With DFT-r2SCAN, we obtain for CaSc₂Co₉ (R-3m, #166) a μ_Ca of -0.13 μB and a μ_Sc of -0.44 μB.
With DFT-r2SCAN, we obtain for CaAg3Rh4O12 (Im-3) a Vzz at the Ag nucleus of 4.42 ×10²¹ V/m², an EFG asymmetry parameter η at the Ag site of 0.26, a Vzz at the Ca nucleus of 0.00 ×10²¹ V/m², a Vzz at the Rh nucleus of -1.79 ×10²¹ V/m², an EFG asymmetry parameter η at the Rh site of 0.00 and a Vzz at the O nucleus of -13.8 ×10²¹ V/m².
With DFT-r2SCAN, we obtain for TaVMn₂ (P4/mmm, #123) a volume per atom of 12.9 Å3/atom.
Calculations on La₂GeSe (Pmmn, #59) with r2SCAN+rVV10 yield an imaginary part of the dielectric constant due to interband transitions at 3 eV of 7.9 and an imaginary part of the dielectric constant due to interband transitions at 5 eV of 8.7.
Calculations on Rb₂PtCl₂F₄ (I4/mmm, #139) with DFT-r2SCAN yield a minimum platinum–fluorine bond distance d_min of 1.96 Å, a minimum platinum–chlorine bond distance d_min of 2.31 Å and a minimum rubidium–fluorine bond distance d_min of 3.17 Å.
With DFT-r2SCAN, we obtain for KCuFeSe₂ (I-4m2, #119) an electron eff. mass (ab plane) of 1.2 mₑ and a me* along c of 1.4 mₑ.
With DFT-r2SCAN, we obtain for K₂Be₂F₇ (C2/m, #12) a Fermi-level density of states of 0.13 per eV per atom.
Calculations on NiCu₃ (Fm-3m, #225) with DFT-r2SCAN yield a dNN(Cu–Cu) of 2.44 Å and a minimum nickel–copper bond distance d_min of 2.44 Å.
With DFT-r2SCAN, we obtain for MgAuIn₂ (Cmcm, #63) a volume per atom of 21.9 Å3/atom.
With DFT-r2SCAN, we obtain for Ca2Pd17 (R-3m) a ρλ figure of merit along the worst transport axis of 15.6 ×10⁻¹⁶ Ω m².
Calculations on La4NiIr2 (C2/m) with DFT-r2SCAN yield a Fermi-level density of states of 0.81 per eV per atom.
With DFT-r2SCAN, we obtain for Co₄Rh₃ (I4/mmm, #139) a 3d orbital population per Co atom (occupied states) of 7.7, an occupied Co 3d band center relative to the Fermi level of -2.88 eV, a 4d orbital population per Rh atom (occupied states) of 8.3 and an occupied Rh 4d band center relative to the Fermi level of -3.00 eV.
Calculations on ZnSbI (Cmcm) with r2SCAN+rVV10 yield an effective mass of electrons of 0.22 mₑ.
With DFT-r2SCAN, we obtain for 119Sn Mössbauer spectroscopy of Y₂Ni₄GaSn₃ (P-4m2, #115) a mean IS (vs. CaSnO₃ or SnO₂) of 1.62 mm/s.
With DFT-r2SCAN, we obtain for Ba₆AgZn₅ (Cmmm, #65) an incompressibility of 23 GPa.
Calculations on RbAg2IBr2 (P21/m) with r2SCAN+rVV10 yield a single-crystal elastic constant C44 of 5.9 GPa, a single-crystal elastic constant C55 of 6.3 GPa, a single-crystal elastic constant C66 of 7.2 GPa, a single-crystal elastic constant C15 of 1.6 GPa, a single-crystal elastic constant C25 of 0.5 GPa and a single-crystal elastic constant C35 of 0.3 GPa.
With DFT-r2SCAN, we obtain for K₂Tl₂ZnF₆ (C2/m, #12) an electron effective mass along the a axis of 0.71 mₑ, an electron effective mass along [010] of 0.72 mₑ and an effective electron mass along c* of 2.1 mₑ.
Calculations on VNi₆Pt₂ (C2/m, #12) with DFT-r2SCAN yield a net magnetization of 0.37 T and a spin polarization ratio at the Fermi level of -41 %.
Calculations on Cs₃FeSe₃ (Cmce, #64) with r2SCAN+rVV10 yield a density of states effective mass for electrons of 12 mₑ, a conduction band effective density of states Nc at room temperature of 1e+21 cm⁻³, a separation between the lowest conduction band and the next one of the same spin of 0.00 eV, an effective mass of holes of 6.1 mₑ, a hole density-of-states effective mass of 4.8 mₑ and a NV (300 K) of 2.7e+20 cm⁻³.
Calculations on CaMnF₅ (C2/c, #15) with r2SCAN+U yield a mean Bader atomic volume of calcium of 11.8 Å³, a mean Bader atomic volume of manganese of 7.5 Å³ and a mean Bader atomic volume of fluorine of 16.2 Å³.
Calculations on Ni₂PtUO₈ (Cmmm, #65) with r2SCAN+U yield a partial DOS of Ni 3d states at EF per eV and Ni atom of 0.12, a partial DOS of Pt 5d states at EF per eV and Pt atom of 0.26, a partial DOS of U 6d states at EF per eV and U atom of 0.006, a partial DOS of U 5f states at EF per eV and U atom of 0.083 and a partial DOS of O 2p states at EF per eV and O atom of 0.14.
Calculations on Cs₃BaGe₂Cl₉ (P-3m1, #164) with r2SCAN+rVV10 yield an ab-plane hole mass of 0.43 mₑ and a hole effective mass along c of 0.62 mₑ.
Calculations on AuTiS₂ (R-3m, #166) with DFT-r2SCAN yield a wavelength of the reflectance dip of 440 nm and a reflectance at the dip minimum of 26 %.
Calculations on P₂Se₃ (P2₁/c, #14) with r2SCAN+rVV10 yield a hole effective mass at 7° from the c axis of 0.79 mₑ, a hole effective mass along b of 2.9 mₑ and a hole effective mass at 7 degrees from the direction perpendicular to the bc plane of 4.2 mₑ.
Calculations on CsCaErBr6 (P312) with DFT-HSE06 (remark: 4f levels left out) yield a calculated E_gap of 6.04 eV.
With r2SCAN+U+rVV10, we obtain for Cr₂MoO₈ (Cmm2, #35) a Vzz at the Cr nucleus of 11.4 ×10²¹ V/m², an EFG asymmetry parameter η at the Cr site of 0.57, a magnitude of the Cr quadrupole coupling constant of 41.3 MHz, a maximum chromium nuclear quadrupole resonance (NQR) frequency of 21.7 MHz, a Vzz at the Mo nucleus of 17.3 ×10²¹ V/m² and an EFG asymmetry parameter η at the Mo site of 0.23.
Calculations on NiIr₃ (R-3m, #166) with DFT-r2SCAN yield an imaginary part of the dielectric constant due to interband transitions at 0.5 eV of 171, an imaginary part of the dielectric constant due to interband transitions at 0.75 eV of 112, an imaginary part of the dielectric constant due to interband transitions at 1 eV of 68, an imaginary part of the dielectric constant due to interband transitions at 1.25 eV of 49, an imaginary part of the dielectric constant due to interband transitions at 1.5 eV of 39 and an imaginary part of the dielectric constant due to interband transitions at 2 eV of 29.
With DFT-r2SCAN, we obtain for Ti4Ni3Rh (R-3m) a ρλ figure of merit along the worst transport axis of 11.5 ×10⁻¹⁶ Ω m² and a spin polarization P of the electric current of 0.0 %.
Calculations on La₂HfZrPt₂ (Ibam, #72) with DFT-r2SCAN yield a ρλ figure of merit along the worst transport axis of 15.7 ×10⁻¹⁶ Ω m².
With r2SCAN+rVV10, we obtain for Rb₂As₂P (Fmmm, #69) an E_hull of 19 meV per atom, an atomization energy per atom of 2.79 eV/atom and a density of 3.49 g/cm³.
With DFT-r2SCAN, we obtain for Sr₂Pt₃AgGa₄ (P-4m2, #115) a N(EF) including spin-orbit coupling of 0.50 per eV per atom.
With DFT-r2SCAN, we obtain for Fr₂RbCmF₆ (Fm-3m, #225) an average Bader charge of Fr of 0.94 e, an average Bader charge of Rb of 0.90 e, a Bader partial charge averaged over Cm sites of 2.26 e and an average Bader charge of F of -0.84 e.